Calculated properties

## hydrolytic cleavage of the zirconium–oxygen bond of the ZrO2 model compound ZrF3-OZr(OH)3 by H2O in an aqueous medium, hydrolytic cleavage in neat water with 3 additional explicit waters
PBE0-D3(BJ)/SMD//B3LYP-D4 results
remark: this method missed its lab check; includes the metal's uptake of water; the metal may hold too few waters; forms with a further bridge, which can be much lower, were left out
Gibbs free energy of association of the separated reactants into the reactant complex at 25 °C: -82.8 kJ mol⁻¹
transition-state Gibbs energy with respect to the separated reactants (Zr–O scission, 25 °C): -38.3 kJ mol⁻¹

## Hf–O bond cleavage in Hf(OH)3-OHf(OH)3 (a cluster model of HfO2) by OH⁻ in aqueous solution, 6 more waters included explicitly, 1 mol dm⁻³ etchant, proceeds by hydrolysis
LC-ωPBE-D3(BJ)/SMD//B3LYP-D4 results
remark: this method missed its lab check; includes the metal's uptake of water; the metal may hold too few waters; forms with a further bridge, which can be much lower, were left out
Gibbs free energy of association of the separated reactants into the reactant complex at 25 °C: -157.7 kJ mol⁻¹
transition-state Gibbs energy with respect to the separated reactants (Hf–O scission, 25 °C): -104.4 kJ mol⁻¹
relative Gibbs energy of the post-reaction complex (25 °C, separated reactants as zero): -137.6 kJ mol⁻¹

## aqueous SiF3-OSi(OH)3 + F⁻ reaction (Si–O cleavage, SiO2 cluster model), 6 additional explicit water molecules, 1 M etchant, associative mechanism
ωB97M-V/C-PCM//B3LYP-D4 results
remark: this method missed its lab check
Gibbs free energy of association of the separated reactants into the reactant complex at 25 °C: -6.3 kJ mol⁻¹
Gibbs free energy of the first transition state (Si-F bond formation) relative to the separated reactants at 25 °C: 6.0 kJ mol⁻¹
G_rel of the 1st intermediate (adduct, T = 25 °C, referenced to separated reactants): -49.2 kJ mol⁻¹
Gibbs free energy of TS2 (Si–O bond formation) relative to the separated reactants at 25 °C: -31.4 kJ mol⁻¹
ΔG of the second intermediate vs. separated reactants (adduct, 25 °C): -48.4 kJ mol⁻¹
G_rel of the 3rd intermediate (adduct, T = 25 °C, zero at isolated reactants): -20.1 kJ mol⁻¹

## the aqueous oxidation of the Ge-Ge bond of GeH2(OH)-GeH3 (a cluster model of germanium) by H2O2 with HF, 3 further explicit waters, etchant at 1 mol/L, its parts already together, multistep oxidation
ωB97M-V/C-PCM//B3LYP-D4 results
remark: this method missed its lab check
Gibbs free energy of association of the separated reactants into the reactant complex at 25 °C: 18.0 kJ mol⁻¹
free energy of the adduct intermediate relative to the isolated reactants at 25 °C: 20.2 kJ mol⁻¹
relative Gibbs energy of the post-reaction complex (25 °C, separated reactants as zero): -357.9 kJ mol⁻¹

## aqueous scission of the germanium–silicon bond in Ge(OH)3-SiH3 (a molecular model for SiGe) by HF in the presence of H3O⁺, reactants plus 3 explicit H2O, preformed etchant complex conc. 1 M, associative mechanism
r²SCAN-D4/SMD//B3LYP-D4 results
remark: this method missed its lab check
Gibbs free energy of association of the separated reactants into the reactant complex at 25 °C: 8.9 kJ mol⁻¹
free energy of TS1 with respect to the isolated reactants at 25 °C (Ge–F formation with 2 H transfers): 31.4 kJ mol⁻¹
free energy of the adduct intermediate relative to the isolated reactants at 25 °C: 9.4 kJ mol⁻¹
Gibbs free energy of TS2 (Ge–Si bond cleavage with 3 H transfers) relative to the separated reactants at 25 °C: 186.0 kJ mol⁻¹
relative Gibbs energy of the post-reaction complex (25 °C, separated reactants as zero): 4.8 kJ mol⁻¹

## aqueous cleavage of the Si-C bond of Si(OH)2-CH2 in the ring Si(OH)2CH2(SiH2CH2) (a cluster model of SiC or SiCO) by OH⁻, 3 additional explicit water molecules, 1 M etchant, associative mechanism
DLPNO-CCSD(T)/CBS//B3LYP-D4 plus ωB97M-V/SMD solvation results
remark: this method missed its lab check
Gibbs free energy of association of the separated reactants into the reactant complex at 25 °C: -2.8 kJ mol⁻¹
Gibbs free energy of the first transition state (Si-O bond formation) relative to the separated reactants at 25 °C: 47.8 kJ mol⁻¹
free energy of the adduct intermediate relative to the isolated reactants at 25 °C: 24.8 kJ mol⁻¹
G_rel(TS2) at 25 °C (Si–C bond rupture and H transfer, separated reactants = 0): 39.8 kJ mol⁻¹
relative Gibbs energy of the post-reaction complex (25 °C, separated reactants as zero): -167.6 kJ mol⁻¹

## the aqueous cleavage of the Si-N bond of SiF3-N(SiH3)2 (a cluster model of silicon nitride) by water, 2 further explicit waters, in pure water, associative path
ωB97M-V/C-PCM//B3LYP-D4 results
remark: this method missed its lab check
Gibbs free energy of association of the separated reactants into the reactant complex at 25 °C: 28.0 kJ mol⁻¹
Gibbs free energy of the first transition state (Si-O bond formation) relative to the separated reactants at 25 °C: 28.8 kJ mol⁻¹
G_rel of the 1st intermediate (adduct, T = 25 °C, referenced to separated reactants): 12.6 kJ mol⁻¹
Gibbs free energy of TS2 (Si–O bond formation) relative to the separated reactants at 25 °C: 46.0 kJ mol⁻¹
ΔG of the second intermediate vs. separated reactants (adduct, 25 °C): 35.2 kJ mol⁻¹
free energy of the third transition state (Si-O bond breaking with hydrogen transfer) with respect to the isolated reactants at 25 °C: 43.7 kJ mol⁻¹

## the aqueous cleavage of the Mo-N bond of MoO2(OH)-NHMoO2OH (a cluster model of the oxidised surface of a nitride of Mo) by HF with H3O⁺, 3 further explicit waters, etchant at 1 mol/L, its parts already together, a path on which the metal first binds the new group
ωB97M-V/SMD//B3LYP-D4 results
remark: this method missed its lab check; includes the metal's uptake of water; the metal may hold too few waters; forms with a further bridge, which can be much lower, were left out
Gibbs free energy of association of the separated reactants into the reactant complex at 25 °C: -22.0 kJ mol⁻¹
relative Gibbs energy of TS1 (Mo-F bond forming and H transfer, 25 °C, separated reactants taken as zero): 6.2 kJ mol⁻¹
Gibbs free energy change from the separated reactants to the bond-intact intermediate bearing a new non-water ligand on the metal center at 25 °C: -56.3 kJ mol⁻¹
Gibbs energy at 25 °C of the second transition state, where the molybdenum–nitrogen bond breaks, referenced to infinitely separated reactants: -20.7 kJ mol⁻¹
relative Gibbs energy of the post-reaction complex (25 °C, separated reactants as zero): -111.0 kJ mol⁻¹